{"formula": "vanadium oxydichloride", "sg": "C2/m", "xc": "DFT (LDA)", "average DOS within approximately ±0.4 eV of the Fermi level [states/eV per atom]": 0.422, "spin polarization ratio near the Fermi energy [%]": 90.90, "maximum site-projected spin moment [μ_B]": 1.019}
{"formula": "VIrGe", "sg": "P-42m", "xc": "DFT (r2SCAN)", "average DOS within approximately ±0.4 eV of the Fermi level [states/eV per atom]": 0.286, "polycrystalline shear modulus in the Voigt-Reuss-Hill approximation [GPa]": 70.93, "Hill-averaged Young's modulus [GPa]": 189.8, "single-crystal elastic constant C11 [GPa]": 277.2, "single-crystal elastic constant C12 [GPa]": 163.0, "single-crystal elastic constant C13 [GPa]": 153.1}
{"formula": "ZnFeO2", "sg": "Pmmm", "xc": "DFT (r2SCAN)", "average DOS within approximately ±0.4 eV of the Fermi level [states/eV per atom]": 0.437, "maximum site-projected spin moment [μ_B]": 3.565}
{"formula": "PbCu3O4", "sg": "Pc", "xc": "DFT (r2SCAN)", "average DOS within approximately ±0.4 eV of the Fermi level [states/eV per atom]": 0.473, "spin polarization ratio near the Fermi energy [%]": -37.04, "maximum site-projected spin moment [μ_B]": 0.438}
{"formula": "TiVMn₄", "sg": "P3̄m1", "case": "keeping the TiNbMn₄ lattice", "xc": "DFT-PBEsol", "average DOS within approximately ±0.4 eV of the Fermi level [states/eV per atom]": 1.487}
{"formula": "HfTiNi₂Cu₂In₂", "sg": "I4̄", "xc": "DFT (r2SCAN)", "average DOS within approximately ±0.4 eV of the Fermi level [states/eV per atom]": 0.495, "relative energy vs. the P4̄m2 ordering with 100% heteroatomic pairs [meV per atom]": 124.5}
{"formula": "In5GaNAs5", "sg": "Cm", "case": "at 4 GPa", "xc": "DFT-PBEsol", "average DOS within approximately ±0.4 eV of the Fermi level [states/eV per atom]": 0.118}
{"formula": "Ag₄InGa", "sg": "Cmcm", "xc": "hybrid DFT (HSE06)", "average DOS within approximately ±0.4 eV of the Fermi level [states/eV per atom]": 0.202}
{"formula": "Fe₂GaC", "sg": "P6̄m2", "case": "biaxial ε_∥ = -1%, (101̄0) plane", "xc": "hybrid DFT (HSE06)", "average DOS within approximately ±0.4 eV of the Fermi level [states/eV per atom]": 0.252, "maximum site-projected spin moment [μ_B]": 1.942}
{"formula": "HfZr₃P₄", "sg": "P3̄m1", "case": "[112̄0]–[11̄00] shear strain: +1.12%", "xc": "DFT (r2SCAN)", "average DOS within approximately ±0.4 eV of the Fermi level [states/eV per atom]": 0.296, "E_strained − E_unstrained [meV per atom]": 0.477, "shearing stress (τ) [GPa]": 0.738}
{"formula": "NbP₆O₁₂", "sg": "R3̄", "case": "+2.4% (0001) biaxial strain, out-of-plane dimension fixed", "xc": "r2SCAN-L", "average DOS within approximately ±0.4 eV of the Fermi level [states/eV per atom]": 0.289}
{"formula": "silicon ditelluride", "sg": "Pa3̄", "case": "uniaxial [111] strain of -1.6%", "xc": "HISS", "average DOS within approximately ±0.4 eV of the Fermi level [states/eV per atom]": 0.432}
{"formula": "Ti₁₂HfIn₃", "sg": "Imm2", "case": "external pressure of 6 GPa", "xc": "rMS-RPBEl", "average DOS within approximately ±0.4 eV of the Fermi level [states/eV per atom]": 1.094}
{"formula": "CoCu11", "sg": "C2/m", "case": "+4.5% biaxial strain in the (010) plane, other dimensions held", "xc": "DFT (r2SCAN)", "average DOS within approximately ±0.4 eV of the Fermi level [states/eV per atom]": 0.344, "spin polarization ratio near the Fermi energy [%]": -13.11, "maximum site-projected spin moment [μ_B]": 1.964, "E_strained − E_unstrained [meV per atom]": 47.73, "mean biaxial stress (tension positive) [GPa]": 13.01}
{"formula": "FeCoAl₂", "sg": "P4/mmm", "case": "P4/mmm ordering, 33% unlike pairs", "xc": "r2SCAN+rVV10", "remark": "doubtful", "average DOS within approximately ±0.4 eV of the Fermi level [states/eV per atom]": 0.584, "spin polarization ratio near the Fermi energy [%]": -58.93, "maximum site-projected spin moment [μ_B]": 1.366, "orbital magnetic moment of the most magnetic element [μ_B]": 0.035}
{"formula": "HfZr₂VSe₈", "sg": "P2/m", "xc": "rev-vdW-DF2", "average DOS within approximately ±0.4 eV of the Fermi level [states/eV per atom]": 0.372, "spin polarization ratio near the Fermi energy [%]": 58.66, "maximum site-projected spin moment [μ_B]": 1.251}